First-principles data

With PBEsol, we obtain for the (010) face of orthorhombic NbNiGe (Pnma) (3.7-Å-thick slab) a surface formation energy of 2.24 J/m^2. With PET-OMat-S (machine-learned potential), we obtain for tetragonal Ga2SiSe (I-42d) a G_Hill of 34.60 GPa, an E_VRH of 85.85 GPa, a c11 of 87.01 GPa, a c12 of 40.68 GPa, a c13 of 38.01 GPa and a c33 of 89.16 GPa. Calculations on monoclinic BaMoO4 (P2_1/m) with r2SCAN (remark: doubtful) yield an electron effective mass of 3.68 mₑ. With HSE06, we obtain for BaAl2O4 (P6322) a unit cell dimension a of 5.209 Å and a length of lattice vector c of 8.888 Å. When BaAl2O4 (P6322) is measured, a = 5.22, c = 8.78 Å (H2_8). Calculations on tetragonal La2Ir4InGa3 (P-4m2) with OFR2 (remark: doubtful: it includes the strain energy of another functional's geometry) yield a ΔHf of -0.72 eV/atom. With vdW-DF-cx, we obtain for cassiterite (SnO2) a calculated minimum direct band gap of 1.158 eV. When it is measured, the band gap is 3.5 eV (n-type electrode). Calculations on a neutral vacancy on the Cu sublattice (V_Cu) in L21 Ni2CuSb (supercell of 32 atoms) with HSE12s yield an electronic density of states near the Fermi level (within about 0.4 eV) of 0.332 states/eV per atom. With r2SCAN, we obtain for antiperovskite Co3CuN an electronic density of states near the Fermi level (within about 0.4 eV) of 0.533 states/eV per atom, a spin polarisation in the vicinity of the Fermi level of -69.16 % and a maximum site-projected spin moment of 1.644 μ_B. With PBEsol, we obtain for the (010) face of cubic PdSe2 (Pa-3) (15.0-Å-thick slab) a surface formation energy of 0.39 J/m^2. Calculations on NbVCrCo (I4/mmm) with PET-OMat-S (machine-learned potential) yield a cell volume per atom of 13.5 Å^3/atom. With r2SCAN, we obtain for a Cu atom occupying a Ni lattice site (Cu_Ni) in monoclinic MgNiSi3 (C2/m) (1 of 10 replaced) an electronic density of states near the Fermi level (within about 0.4 eV) of 0.226 states/eV per atom. Calculations on trigonal SrAg6In4 (P3) with r2SCAN yield an electronic density of states near the Fermi level (within about 0.4 eV) of 0.370 states/eV per atom. With r²SCAN+D3(BJ), we obtain for a freestanding sheet of monoclinic HfZrS2Te2 (C2/m) (layer count 3) an avg. NN distance rNN of 2.655 Å, a geometric thickness (center to center of the outermost atoms) of 17.02 Å and a mean interlayer spacing ⟨d⟩ of 6.629 Å. Calculations on the (10-11) face of rhombohedral YBiO3 (R-3) (9.8-Å-thick slab) with HSE06 yield a surface formation energy of 0.74 J/m^2. With r2SCAN, we obtain for the (010) face of double perovskite Ca2CoTeO6 (5.6-Å-thick slab) a total magnetic moment per atom of 0.30 Bohr magnetons per atom. Calculations on a S atom occupying an O lattice site (S_O) (site 1 of 3) in monoclinic RbScCr2O8 (C2/m) (1 of 24 replaced) with PBEsol yield a substitutional energy of 2.87 eV.